Computed values

fluorinated m-HfO2(-111), F areal density 18.3 × 10¹⁴ cm⁻², reaction Hf(NMe2)3* + F* + HNMe2(g) → Hf(NMe2)4* + HF(g) at a top Hf atom (originally bonded to 6 F; already out on the surface, 6.3 Å from its lattice site), on a reconstructed surface, cell area 1.31 nm²
functional: ωB97M-V//r2SCAN+rVV10
remark: not checked against measurements; includes a rearrangement of the surface; the surface has many rebuilt forms, and lower ones may exist; the surface is metastable, as it has a lower form
energy change on ligand uptake: 0.57 eV

bare monoclinic HfO2(001), surface O atom (bonded to 2 Hf, and to Ga of the adsorbate; level with the adsorbate-free surface's top heavy atom) beside intact adsorbed GaEt3, coverage 0.95 per nm²
functional: r2SCAN+rVV10
remark: the surface is metastable, as it has a lower form
minimum bond distance r_min(O–Hf): 2.03 Å
longest O–Hf bond length: 2.15 Å
length of the O-Ga bond to the adsorbed species: 1.96 Å

the reaction SiH2I2* → SiH2I* + I* on Ni/Si-terminated NiSi(111) precovered with 1.9 acac per nm², 1.54 nm² cell, acac: acetylacetonate
functional: rev-vdW-DF2
remark: not checked against measurements
reaction energy at infinite separation of the adsorbed species: -1.31 eV

S replacing Si at the NiSi2(111)/α-quartz SiO2(0001) coincidence interface (Si-terminated NiSi2, O-terminated SiO2), Γ = 1/0.88 atoms/nm², 7:4 interface supercell, twisted by 19.1°, SiO2 lattice strained 2.4% and 2.4%
functional: DFT (r2SCAN)
remark: not checked against measurements; an idealized interface, with no sites tried inside the SiO2; the partner has distorted; the conductor would break within itself first; the bare oxygen-rich face may have a lower form
energy to move a solute from a substitutional site in bulk NiSi2 to the NiSi2 fracture surface (negative if bound): -3.23 eV

zincblende GeSi, rhodium on the germanium site (Rh_Ge), ordered host, defect in charge state 0, spin 2S = 1
functional: DFT (r2SCAN)
remark: rough, as its electronic state depends on the k-points
Rh off-centering distance d_off: 0.09 Å

a-Al2O3 with F (reconstructed), recoil ejection of AlF from the surface, AlF with its shared ligands kicked outward normal to the surface, its Al bonded to 3 surface O atoms and its F atoms making 1 bonds to surface Al, Al 2.74 Å under the uppermost atom, 1.11 nm², 0 K
functional: RPBE on r2SCAN geometries
remark: not checked against measurements; a learned potential made the glass
ΔE for removal of neutral AlF to infinity (all atoms frozen): 11.25 eV

hydroxylated monoclinic ZrO2(-111) surface (4.5 bridging OH/nm²), surface Zr atom (bonded to 6 O, and to O of the adsorbate; 1.7 Å below the adsorbate-free surface's top heavy atom) beside intact adsorbed BuOH, coverage 0.75 × 10¹⁴ cm⁻²
functional: PBEsol ΔSCF on r2SCAN+rVV10 geometries
remark: its lab check passed, but had no case like this; a bond of the surface opens; less sure for a transition metal in a compound
Zr 3d5/2 core-level shift with respect to the substrate line: 0.04 eV

BH3 adsorbed on Ir(111) precovered with 1.9 acac per nm², 1.61 nm² cell, acac: acetylacetonate
functional: optB88-vdW//rev-vdW-DF2
remark: the same calculation in rev-vdW-DF2 missed its lab check on clean surfaces
adsorption energy E_ads (negative = bound): -2.39 eV

amorphous Ga-Zn-O with Ga:Zn = 1:5, O atom (bonded to 1 Ga and 3 Zn; 3.03 Å from the defect) at interstitial H (charge +1; as a hydroxyl; nearest metals Zn at 2.4 Å, Zn at 2.4 Å, Zn at 2.5 Å, Zn at 2.5 Å and Zn at 2.7 Å)
functional: LAK on r2SCAN geometries
remark: such values missed their lab check; a learned potential made the glass; the sign means little, as η is near 1
¹⁷O quadrupole coupling constant (C_Q): -1.01 MHz

interstitial F at the coincidence interface of tetragonal MoSi2(110) with O-terminated α-quartz SiO2(0001), Γ = 1/1.59 atoms/nm², 9:7 interface supercell, twisted by 19°, SiO2 lattice strained 4.4% and 4%
functional: DFT (r2SCAN)
remark: not checked against measurements; an idealized interface, with no sites tried inside the SiO2; the partner has distorted; on the faces it's nearly two separate defects; the conductor would break within itself first; the fracture surfaces are metastable; the bare oxygen-rich face may have a lower form
free-surface segregation energy from an interstitial site in bulk MoSi2 (negative if bound), solute on the MoSi2 fracture surface: -6.72 eV

reaction SiH3N(CH3)2* → N(CH3)2* + SiH3* on Si-terminated CoSi2(111) precovered with 3.4 acac per nm², 1.49 nm² cell, acac: acetylacetonate
functional: harmonic transition-state theory on r2SCAN+rVV10//rev-vdW-DF2
remark: the same calculation in rev-vdW-DF2 missed its lab check on clean surfaces' barriers; the surface itself rearranges; the layer rearranges into a lower form than its reference; an adsorbed state may be short-lived; it may split as it lands; the layer has a lower arrangement that the search missed; counts from the reactant's rearranged layer; the top may be too high, as its layer is in a higher form than the reactant's; may be too fast, as any rise to the separated fragments isn't counted
200 °C forward rate constant, log10(k/s⁻¹): -8.0
300 °C forward rate constant, log10(k/s⁻¹): -5.1
400 °C forward rate constant, log10(k/s⁻¹): -3.0

Si self-diffusion along the Σ5 (310)[001] symmetric tilt grain boundary in diamond-cubic Si, charge 0
functional: DFT (r2SCAN)
remark: not checked against measurements; not relaxed in its magnetic state; a lower path may exist
minimum activation energy over directions, referenced to bulk diffusion: -1.05 eV